Simulation summary

At the DFT (PBEsol) level, the (100) surface of Co2HfSi2 in I4/mmm (3.7 Å film) shows a density of states within about 0.2 eV of the Fermi energy of 0.830 states/eV per atom.

At the optB88-vdW level, the (010) surface of ZrGeSi in Fdd2 (6.8 Å film) shows a density of states within about 0.2 eV of the Fermi energy of 0.681 states/eV per atom.

At the PBE+D3 level, a free-standing 2D crystal of GaSeTeTl in R3m (3 layers thick) shows a density of states within about 0.2 eV of the Fermi energy of 0.100 states/eV per atom.

At the RPBE level, the D019 Ni₃Sn(0001) surface (film thickness 4.2 Å) shows a density of states within about 0.2 eV of the Fermi energy of 1.416 states/eV per atom.

At the DFT (PBEsol) level, the GeSn₃(001) surface in C2/c (film thickness 4.0 Å) (remark: doubtful) shows a density of states within about 0.2 eV of the Fermi energy of 0.121 states/eV per atom.

According to DFT (PBE), SeTa₂ in P4/nmm has a density of states within about 0.2 eV of the Fermi energy of 0.641 states/eV per atom.

According to DFT (PBE), a film, in (11-20) orientation, of lithium (thickness ≈ 8 Å, Ag substituted for the outermost Li) has a density of states within about 0.2 eV of the Fermi energy of 0.318 states/eV per atom.

According to revPBE, AgCo in R-3m has a density of states within about 0.2 eV of the Fermi energy of 0.966 states/eV per atom, a Fermi-surface average of vF of 3.539 10⁵ m/s, a spin polarisation near the Fermi level of -71.34 % and a maximum atom-resolved spin moment of 1.802 μB.

According to PBE+D3(BJ), the CaSi₂Zn₂(100) surface in Imm2 (film thickness 4.1 Å) (remark: doubtful) has a density of states within about 0.2 eV of the Fermi energy of 0.342 states/eV per atom.

At the DFT (PBE) level, FeTi2S4 in C2/m shows a density of states within about 0.2 eV of the Fermi energy of 0.651 states/eV per atom.

At the DFT (PBE) level, CaMg in Cmmm shows a density of states within about 0.2 eV of the Fermi energy of 0.749 states/eV per atom.

According to DFT (PBEsol), Ca₂GaSb in Amm2 has a density of states within about 0.2 eV of the Fermi energy of 0.659 states/eV per atom and a Fermi-surface average of vF of 3.465 10⁵ m/s.

At the r2SCAN meta-GGA level, the B1 niobium carbide(001) surface (film thickness 9.0 Å) shows a density of states within about 0.2 eV of the Fermi energy of 0.376 states/eV per atom.

At the r²SCAN+rVV10 level, the Heusler Co₂SnZr(110) surface in Fm-3m (film thickness 8.8 Å) shows a density of states within about 0.2 eV of the Fermi energy of 0.607 states/eV per atom, a spin polarisation near the Fermi level of -5.58 % and a maximum atom-resolved spin moment of 1.217 μB.

At the r²SCAN+rVV10 level, MoN₂Ru in P6₃/mmc shows a density of states within about 0.2 eV of the Fermi energy of 0.722 states/eV per atom.

According to DFT (PBEsol), a free-standing 2D crystal of titanium disulfide in P-3m1 (1-layer slab) (remark: doubtful) has a density of states within about 0.2 eV of the Fermi energy of 0.165 states/eV per atom.

At the r2SCAN meta-GGA level, the Cd₃Sc(0001) surface in P6₃/mmc (film thickness 9.6 Å) (remark: doubtful) shows a density of states within about 0.2 eV of the Fermi energy of 0.606 states/eV per atom.

According to DFT (PBE), the (010) surface of Ge5Si3C2 in Cm (5.5 Å film) has a density of states within about 0.2 eV of the Fermi energy of 0.347 states/eV per atom.

At the DFT-LDA level, the Al₂Ga(001) surface in I4/mmm (film thickness 5.9 Å) (remark: doubtful) shows a density of states within about 0.2 eV of the Fermi energy of 0.501 states/eV per atom.

According to r²SCAN+rVV10, the HfN₃TiV(11-20) surface in P3m1 (film thickness 7.7 Å) (remark: doubtful) has a density of states within about 0.2 eV of the Fermi energy of 0.587 states/eV per atom.

At the r2SCAN meta-GGA level, a film, in (001) orientation, of LiO₂Ti (ca. 8 Å thick) shows a density of states within about 0.2 eV of the Fermi energy of 0.216 states/eV per atom.

According to DFT-LDA, a free-standing 2D crystal of 3R-niobium disulfide in R3m (1-layer slab) has a density of states within about 0.2 eV of the Fermi energy of 0.827 states/eV per atom.

According to DFT-LDA, the tetragonal tin monophosphide(110) surface (film thickness 13.5 Å) (remark: doubtful) has a density of states within about 0.2 eV of the Fermi energy of 0.420 states/eV per atom.

At the DFT-LDA level, the (100) surface of Y2BiO2 in I4/mmm (7.8 Å film) shows a density of states within about 0.2 eV of the Fermi energy of 0.217 states/eV per atom.

At the DFT (PBE) level, the hexagonal GePd₂(10-10) surface (film thickness 17.4 Å) shows a density of states within about 0.2 eV of the Fermi energy of 0.266 states/eV per atom.

At the PW91 level, PdPtTe2 in R3m shows a density of states within about 0.2 eV of the Fermi energy of 0.495 states/eV per atom and a Fermi-surface average of vF of 7.475 10⁵ m/s.

At the r2SCAN meta-GGA level, B19 PtTi shows a density of states within about 0.2 eV of the Fermi energy of 0.837 states/eV per atom and a Fermi-surface average of vF of 3.803 10⁵ m/s.

According to r2SCAN meta-GGA, the CuNiSb₂(10-10) surface in P-3m1 (film thickness 14.0 Å) has a density of states within about 0.2 eV of the Fermi energy of 0.411 states/eV per atom.

According to DFT (PBE), the (110) surface of Mg2Zn in C2/c (8.6 Å film) has a density of states within about 0.2 eV of the Fermi energy of 0.477 states/eV per atom.

At the optB86b-vdW level, the (110) surface of CoCuAl in F-43m (3.9 Å film) shows a density of states within about 0.2 eV of the Fermi energy of 1.012 states/eV per atom.

At the DFT-LDA level, the Bi₃Pt₂Sb(0001) surface in R-3 (film thickness 4.0 Å) (remark: doubtful) shows a density of states within about 0.2 eV of the Fermi energy of 0.331 states/eV per atom.

At the r2SCAN meta-GGA level, a film, in (110) orientation, of Al₂NiRu (thickness ≈ 10 Å, Cu substituted for the outermost Al) shows a density of states within about 0.2 eV of the Fermi energy of 0.510 states/eV per atom, a spin polarisation near the Fermi level of -27.48 % and a maximum atom-resolved spin moment of 1.061 μB.